First-principles data

Crystal & Symmetry & Method & Remark & E_mix (ref. ZrTiSe2S2 and ZrTiTe2Se2, both P2/m) [meV/atom] \\
\hline
monoclinic Zr2Ti2Te3Se4S & Pm & OFR2 & doubtful: it includes the strain energy of another functional's geometry & 9.154 \\